crystal, symmetry, theory, calculated direct band gap [eV], mass per unit volume [g/cm3], E_compound − E_competing phases [meV per atom]
AuMgCuSiTe4, "I-4, tetragonal", HSE06+D3, 1.43, 6.17, 58